DFT results

r2SCAN on HSE06 geometries run on baddeleyite-type hafnium oxide, substitutional Sr impurity at the Hf site paired with interstitial Cu (Sr_Hf–Cu_i), charge 0, spin 1/2, about C1 symmetry, nucleus: O with 1 Cu at 1.93 Å and 3 Hf at 2.12 to 2.21 Å, 1.93 Å from the atom with the most spin (remark: the sign means little, as η is near 1) finished: e²qQ/h for ¹⁷O = -3.34 MHz
r2SCAN on HSE06 geometries run on α-alumina, substitutional Si impurity at the Al site paired with a substitutional Si impurity at the Al site (SiAl–SiAl), charge +1, spin 1/2, about C1 symmetry, nucleus: O with 1 Si at 1.73 Å and 3 Al at 1.89 to 2.07 Å, 1.73 Å from the atom with the most spin (remark: this charge is never the stable one; the sign means little, as η is near 1) finished: e²qQ/h for ¹⁷O = -2.93 MHz